Calculated properties

Within HSE06 ΔSCF on r2SCAN geometries, an O atom (neighbours Zn at 1.88 Å (which has 3 O), Zn at 2.05 Å (5 O), In at 2.07 Å (4 O); H at 2.26 Å; 2.26 Å from the defect) at an O vacancy with one H 3.8 Å away (charge -1; as H on metal; the missing O was bonded to 1 Ga and 2 Zn; the metals nearest to the vacant site are In at 1.6 Å, In at 1.8 Å, Zn at 1.9 Å, Zn at 3.5 Å and In at 3.6 Å) in amorphous In-Ga-Zn oxide (In:Ga:Zn = 5:1:3) (remark: not checked against measurements; a learned potential made the glass; it may ionize in a larger cell; metals trap two of the electrons, and in HSE06 such forms are almost never as stable as charge +1; without the cell's charged background, about 0.2 eV higher per unit of positive charge) is found to have an E_B(O 1s) − ⟨E_B(O 1s, defect-free film)⟩ of -1.54 eV.